| formula | symmetry | theory | a [Å] | lattice parameter c [Å] | density ρ [g/cm3] | average nearest-neighbor distance [Å] |
|---|---|---|---|---|---|---|
| hexagonal Sc3Cu3SiGe2 | P-62m | DFT-r2SCAN | 6.471 | 3.931 | 5.811 | 2.586 |
| tetragonal MgCdSn2Sb4 | I-4 | DFT-r2SCAN | 6.565 | 12.94 | 5.127 | 2.825 |